VASP (PBEsol with hybrid band edges) predicts that GaN, doped with 10^16.5 cm⁻³ Mg, grown at 1400 °C with anion share 1 and 10^0 bar of hydrogen, annealed at 800 °C (remark: hydrogen from H2 or its compound with the anion, whichever gives it the lower chemical potential) has an acceptor energy level of 0.529 eV.